Calculated properties

the reaction C2* → 2 C* on Rh(111)
functional: rev-vdW-DF2
remark: this method missed its lab check
activation barrier from the adsorbed reactant: 1.01 eV

electron-impact dissociative attachment of IrBr(CO) gas forming Ir(CO) and Br⁻
functional: CCSD(T)//ωB97X-D3(BJ)
remark: not checked against measurements
thermochemical threshold energy at 0 K: -0.50 eV

β-Si$_3$N$_4$, N$_{\mathrm{i}}$, defect charge of -3
functional: DFT-r2SCAN
remark: such values missed their lab check
initial-state N 1s binding-energy shift from the perfect crystal (one atom 0.0 Å from the defect's centre): -2.59 eV
initial-state N 1s binding-energy shift from the perfect crystal (mean over 2 atoms 2.5 Å from the defect's centre): -1.30 eV
initial-state N 1s binding-energy shift from the perfect crystal (one atom 2.6 Å from the defect's centre): -1.31 eV
initial-state N 1s binding-energy shift from the perfect crystal (mean over 6 atoms 2.8 Å from the defect's centre): -1.36 eV
initial-state N 1s binding-energy shift from the perfect crystal (mean over 3 atoms 4.4 Å from the defect's centre): -3.03 eV
initial-state N 1s binding-energy shift from the perfect crystal (one atom 5.2 Å from the defect's centre): -1.37 eV

LaNiIn (P$\bar{6}$2m), structure optimized with r2SCAN
functional: r2SCAN + spin-orbit coupling + Boltzmann transport with a constant mean free path
remark: the same calculation in r2SCAN missed its lab check; so anisotropic that a polycrystal's value can lie far from the mean
apparent carrier density from the size of the mean Hall coefficient at 295 K: 2.10 ×10²² cm⁻³
Hall mobility at 295 K per nm of mean free path: 1.76 cm²/(V s)

amorphous oxide with a metal composition of In:Ga:Zn = 5:1:3, O atom (bonded to 2 In and 2 Zn; to 3 In and 1 Zn without the defect; 1.59 Å from the defect) at an O vacancy holding one H (charge +1; as H on metal; the missing O was bonded to 3 In and 1 Zn; nearest metals Zn at 1.6 Å, In at 2.1 Å, In at 2.6 Å, Zn at 3.0 Å and In at 3.0 Å)
functional: HSE06 on r2SCAN geometries
remark: such values missed their lab check; a learned potential made the glass
quadrupole coupling C_Q of ¹⁷O: 4.40 MHz

P42/nmc-phase ZrO$_2$ whose cation sites are 12.5% Y and whose O sites are 3.12% vacant, the vacancies compensating the dopant, in-plane lattice fixed to the polar phase's (111) plane at -2% biaxial strain, most stable orientation of this phase, one Zr$_{28}$Y$_4$O$_{62}$ special quasirandom structure
functional: r2SCAN+rVV10
density: 6.023 g/cm³
effective polar phonon frequency: 245 cm-1

amorphous InGaZnO$_4$ surface with an OH density of 6.9 nm⁻², reaction O-BCl2* + H2O → O-BCl(OH)* + HCl (co-reactant's ligand exchange; following O-H* + BCl3 → O-BCl2* + HCl; the grafted B is bonded to one O and one OH of the surface), 1.16 nm² surface cell
functional: ωB97M-V//r2SCAN+rVV10
remark: not checked against measurements; one patch of a glass that a learned potential made
adsorption energy before reaction (negative if bound): -1.02 eV
reaction energy (from the separated reactants to the separated products): 0.01 eV
reaction energy (from the separated reactants to the separated products, at the best site found): -0.18 eV

native oxide of tungsten, modeled as amorphous WO$_3$ with 4.1 OH per nm², full inhibitor layer of (dimethylamino)trimethylsilane (bound by SiMe3(NMe2) + H* → SiC3H9* + C2H7N), in-plane cell area 1.46 nm², areal density of 2.7 molecules/nm²
functional: HSE06-D3(BJ)//r2SCAN+rVV10
remark: r2SCAN+rVV10 missed its lab check on layers' densities and losses; one patch of a glass that a learned potential made; sensitive to the site
mean reaction energy per molecule: -1.06 eV
reaction energy of putting back the most weakly held molecule: -0.54 eV

supported Pd_6 cluster on bare θ-TaN(0001), Ta-terminated, lowest-energy geometry found, no chemical reaction with the support
functional: RPBE
remark: the same calculation in r2SCAN+rVV10 missed its lab check; a larger cell may hold a lower, longer shape
binding energy per atom against isolated adatoms (positive if bound): -0.09 eV
energy to detach one atom as an isolated adatom: -0.33 eV
binding energy per atom against free atoms (positive if bound): 4.25 eV
energy to split into adsorbed clusters of 4 and 2 atoms: -0.29 eV
energy to split into adsorbed clusters of 3 and 3 atoms: -0.33 eV

the aqueous oxidation of the Si-H bond of Si(SiH3)2(OH)-H (a cluster model of silicon) by peracetic acid, 3 further explicit waters, etchant at 1 mol/L, multistep oxidation
functional: B3LYP-D4/C-PCM
remark: this method missed its lab check
Gibbs energy rise at 25 °C (between the two points that set ωB97M-V's barrier): 81.4 kJ/mol

fluorinated α-Al$_2$O$_3$(0001) with 10.2 F/nm², reaction Al* + 3 F* + HCOOH(g) → Al vacancy + AlF2(HCOO)(g) + HF(g) at a top Al atom (originally bonded to 3 F and 3 O), rebuilt surface geometry, in-plane cell area 1.37 nm²
functional: ωB97M-V//r2SCAN+rVV10
remark: r2SCAN+rVV10 missed its lab check on which materials etch; the starting site has a lower form; the surface has many rebuilt forms, and lower ones may exist
overall reaction energy per atom removed: 4.24 eV

dipolar dissociation (DD) channel e⁻ + CH$_2$FCN → [CN]⁻ + [CH$_2$F]⁺ + e⁻ (gas phase), parent molecule: fluoroacetonitrile
functional: r2SCAN-D4//ωB97X-D3(BJ)
remark: not checked against measurements
thermochemical threshold energy at 0 K: 10.24 eV

gaseous HfFCl, name: chlorofluorohafnium
functional: CCSD(T)//ωB97X-D3(BJ)
remark: not checked against measurements; spin-contaminated
vertical ionization energy: 8.03 eV
adiabatic ionization energy: 7.65 eV
vertical electron affinity: 1.00 eV
adiabatic electron affinity: 1.17 eV

the aqueous oxidation of the Si-Si bond of SiH2F-SiH3 (a cluster model of silicon) by HO2⁻, 3 further explicit waters, etchant at 1 mol/L, multistep oxidation
functional: ωB97M-V/C-PCM//B3LYP-D4
remark: this method missed its lab check; the change with temperature is unreliable
log10 of the Eyring rate per bond in s⁻¹ (80 °C, 1 mol/L of etchant): 7.9

gaseous Pt(PF3)3, name: tris(trifluorophosphine)platinum
functional: ωB97M-V without VV10//ωB97X-D3(BJ)
dipole moment: 0.01 D

elementary step CHCCHC* + * → CCHC* + CH* on Ni(111)
functional: optB88-vdW//rev-vdW-DF2
remark: not checked against measurements
reaction energy (each species adsorbed separately): 0.39 eV

amorphous Ga-Zn-O with Ga:Zn = 1:1, O atom (bonded to 2 Ga and 1 Zn at 1.85 to 1.99 Å), pristine structure from quench run 1
functional: r2SCAN with semicore states
remark: such values missed their lab check; a learned potential made the glass
quadrupole coupling C_Q of ¹⁷O: -5.07 MHz

gas-phase dissociative ionization e⁻ + nPr → CH3CH2CH⁺ (rearranged) + H + 2 e⁻, parent molecule: propyl radical
functional: r2SCAN-D4//ωB97X-D3(BJ)
remark: not checked against measurements
thermochemical threshold energy at 0 K: 10.89 eV

monoclinic HfO$_2$, V$_{\mathrm{Hf}}$, q = +1, S = 1/2, approximately C1 symmetry
functional: DFT-HSE06
remark: a lower, rearranged state exists; the state is in doubt
net spin on all the Hf atoms: -0.03 electrons
net spin on all the O atoms: 1.03 electrons

CH$_3$CCCCH$_2$(ads) on Mo(110)
functional: rev-vdW-DF2
remark: this method missed its lab check
formation energy (against CH4(g) and H2(g)): 3.52 eV

dissociation of adsorbed cyclo[CH(SiI)CHCHCHCH] into adsorbed Cp and SiI on the Si-terminated (10$\bar{1}$1) surface of hexagonal MoSi$_2$
functional: rev-vdW-DF2
remark: the surface itself rearranges
Si-C distance in the transition state (breaking bond): 2.91 Å
magnitude of the transition state's imaginary frequency (rigid slab): 91 cm-1
net Bader charge on the adsorbate in the transition state: -0.87 e
zero-point correction to the forward barrier: -0.03 eV

exchange reaction Ni(CH$_2$CHCH$_2$)$_2$(g) + SiH$_2$Cl$_2$(g) → Ni(CH$_2$CHCH$_2$)Cl(g) + SiH$_2$ClCH$_2$CHCH$_2$(g)
functional: CCSD(T)//ωB97X-D3(BJ)
remark: not checked against measurements; a large T1 diagnostic
reaction enthalpy at 298 K: 63.0 kJ/mol

Zn at the coincidence interface of Ru(0001) with Al-terminated α-Al2O3(0001), area per solute 0.76 nm², supercell with 3:1 surface cells, rotation angle 30°, in-plane strains in Al$_2$O$_3$ of -1.6% and -1.6%
functional: DFT-r2SCAN
remark: not checked against measurements; an idealized interface, with no sites tried inside the Al2O3; the cell's two interfaces act on each other across the thin layer
free-surface segregation energy from a substitutional site in bulk Ru (negative if bound) (solute on the Ru fracture surface): -1.35 eV

amorphous In-Ga-Zn oxide (In:Ga:Zn = 1:1:4), O atom (neighbours Zn at 1.95 Å (which has 4 O), Zn at 1.98 Å (5 O), Zn at 2.03 Å (5 O), Zn at 2.12 Å (4 O); 2.5 Å from the defect) at interstitial H (charge 0; as H on metal; nearest metals Zn at 1.7 Å, Zn at 2.0 Å, Zn at 3.0 Å, Zn at 3.2 Å and In at 3.3 Å)
functional: HSE06 on r2SCAN geometries
remark: a learned potential made the glass; the structure isn't a minimum in HSE06; this form is never the stable one in HSE06
isotropic ¹⁷O hyperfine coupling: -32.7 MHz
principal ¹⁷O hyperfine value (smallest in size): -6.2 MHz
principal ¹⁷O hyperfine value (middle in size): -6.4 MHz
principal ¹⁷O hyperfine value (largest in size): -85.6 MHz

SiBCN glass (H atomic fraction 8%, model stoichiometry Si$_{28}$B$_{24}$N$_{54}$C$_8$H$_{10}$), reaction B-N + HF → B-F + H-N of one molecule with one B-N bond, at one 1.44 Å bond picked for a low transition state, with the attacked B bonded to 3 N, and the leaving N to 1 H, 1 B and 1 Si at angles of 116° and 118° to the bond
functional: transition-state theory on r2SCAN+rVV10
remark: not checked against measurements; the glass is a bond-switching model; the highest of 2 saddles; the attacked bond doesn't fully break; no tunnelling or back reaction
log10 of the prefactor in s⁻¹ (including the zero-point term, 25 °C): 13.0
log10 of the prefactor in s⁻¹ (including the zero-point term, 400 °C): 12.3
log10 of the prefactor in s⁻¹ (including the zero-point term, 900 °C): 12.1

wurtzite AlN with 2.08% Ca on the cation sublattice and 2.08% O on the anion sublattice, fully relaxed, single Al$_{47}$CaN$_{47}$O SQS
functional: DFT-HSE06
static permittivity perpendicular to c (at fixed strain): 7.78
static permittivity along c (at fixed strain): 9.32

gaseous CoCl2(NMe3), name: dichloro(trimethylamine)cobalt
functional: binary-encounter-Bethe (BEB) theory on Hartree-Fock orbitals with an ωB97M-V threshold
remark: not checked against measurements; Hartree-Fock's electronic state may differ from DFT's
total electron-impact ionization cross section at 10 eV: 0.0870 Å²
total electron-impact ionization cross section at 12 eV: 0.530 Å²
total electron-impact ionization cross section at 15 eV: 2.41 Å²
total electron-impact ionization cross section at 20 eV: 6.28 Å²
total electron-impact ionization cross section at 30 eV: 12.1 Å²
total electron-impact ionization cross section at 50 eV: 17.3 Å²

the reaction HCO* → CO* + H* on Al-terminated γ-TiAl(110)
functional: r2SCAN+rVV10//rev-vdW-DF2
remark: not checked against measurements; the slab's lower magnetic state isn't used
reaction energy (each species adsorbed separately): -0.23 eV

LuOs2Si2 (I4/mmm)
functional: DFT-PBEsol
remark: not checked against measurements
Fermi surface area summed over both spins: 27.4 Å⁻²
mean Fermi velocity: 5.53 ×10⁵ m/s
density of states at the Fermi level: 0.522 states/(eV atom)

beta-Ga$_2$O$_3$ (C2/m), F$_{\mathrm{O}}$–V$_{\mathrm{O}}$, charge state +1, at the O site coordinated by 3 Ga at 1.84–1.94 Å
functional: DFT-r2SCAN
Bader charge of Ga (one atom 3.2 Å from the defect's centre): 1.90 e
Bader charge of O (one atom 3.3 Å from the defect's centre): -1.29 e
Bader charge of Ga (one atom 3.3 Å from the defect's centre): 2.01 e
Bader charge of O (mean over 5 atoms 3.7 Å from the defect's centre): -1.30 e
Bader charge of O (one atom 4.3 Å from the defect's centre): -1.30 e

aqueous wet-etch step in which two HF together break the Al-N bond of the AlN model Al(OH)$_2$(H$_2$O)-NHAl(OH)$_2$(H$_2$O), microsolvated by 3 additional H2O, c(preassociated etchant) = 1 mol/L, entering ligand first adds to the metal center
functional: ωB97M-V/C-PCM//B3LYP-D4
remark: this method missed its lab check; no saddle was found, so a constrained structure stands in for it; includes the metal's uptake of water; the metal may hold too few waters; forms with a further bridge, which can be much lower, were left out
Gibbs energy of the third transition state relative to the separated reactants (Al-N breaks, 25 °C): -51.9 kJ/mol

gas-phase abstraction Ir(EtCp)(cod) + H → Ir(cyclo[C(CH2CH2)CHCHCHCH])(cod) + H2, cod: 1,5-cyclooctadiene
functional: r2SCAN-D4//ωB97X-D3(BJ)
remark: the same calculation in ωB97M-V missed its lab check on activation energies
activation enthalpy at 298 K (from separated reactants, doublet path): 8.4 kJ/mol